First-principles data

CdMoTeO₆ (cadmium telluromolybdate) [No. 113], start: r²SCAN by G0W0 from r2SCAN -> least direct gap by G0W0 from r2SCAN 5.01 eV, excess of the least direct gap over the band gap by G0W0 from r2SCAN 0.05 eV; vs observed: band gap = 3.59 eV (tetragonal)
SnCl₂ (stannous chloride) [No. 8] by r2SCAN+rVV10 -> formation energy -1.21 eV per atom; vs observed: SnCl2 (Pnma): formation enthalpy = -338.1 kJ/mol (298 K, EMF measurements)
CoNi₄O₈P [No. 119] by r2SCAN meta-GGA -> volume 9.7 Å³ per atom
BS (boron monosulfide) [No. 166] by DFT (PBE) -> volume 16.5 Å³ per atom
Co₄Cu₃O₁₂ [No. 204] by DFT (PBE) -> magnetic moment 0.31 μB per atom
BiLaO₆Ra₂ [No. 148] by r2SCAN meta-GGA -> formation energy -2.55 eV per atom
C₂GdMo [No. 62] by r2SCAN meta-GGA -> shear modulus 103 GPa, Young's modulus 264 GPa
HfO₆Pb₂Ti [No. 99] by r2SCANh -> formation energy -2.64 eV per atom
Ge₁₁Mg₂O₃₀Pb₆ [No. 148] by r2SCAN+rVV10 -> density 6.35 g/cm³, energy above competing phases 44 meV/atom, cohesive energy 4.94 eV/atom
I₂InLi [No. 140] by HSE06 hybrid DFT -> magnetic moment 0.00 μB per atom
B₄CrSiV₃ [No. 59], NM calculation by DFT (PBE) -> shear modulus 212 GPa, Young's modulus 501 GPa
Na2CuFe3O8 [P2] by r2SCAN meta-GGA -> largest atomic moment 2.97 μB, magnetisation 0.00 T, lead of parallel spins over the best other order -146 meV per magnetic atom